* unsupported 6-cation-layer (100) slab cleaved from ferroelectric o-HfO2 (Pca21), polar axis along c, 1×2 supercell, clean surfaces, 1 Mg substituting for Hf in the second cation layer, 1 O vacancy, both per 51 Å² supercell: one-shot HSE06 on r2SCAN+rVV10 orbitals and geometries (remark: not checked against measurements) Mg dopant solution energy vs. rock-salt MgO taken in and monoclinic HfO2 expelled 0.731 eV per Mg